compound  system  theory  remark  scatter (1σ) of the shift of the centroid of the O K-edge absorption (over 32 sites) [eV]  shift of the centroid of the O K-edge absorption (relative to the same atom without the defect, mean over the 7 sites where it's bonded to 2 In and 1 Ga) [eV]  shift of the centroid of the O K-edge absorption (relative to the same atom without the defect, mean over the 3 sites where it's bonded to 3 In) [eV]  shift of the centroid of the O K-edge absorption (relative to the same atom without the defect, mean over the 7 sites where it's bonded to 1 In, 1 Ga and 1 Zn) [eV]
amorphous In-Ga-Zn oxide (In:Ga:Zn = 3:2:1)  O atom (of those within 4 Å) whose 1s level changes most at an O vacancy (charge 0)  r2SCAN with a full core hole  such values missed their lab check; a learned potential made the glass; some sites may ionize in a larger cell; some sites aren't minima in HSE06; some sites include a lasting rearrangement of the glass  0.24  0.04  -0.06  -0.01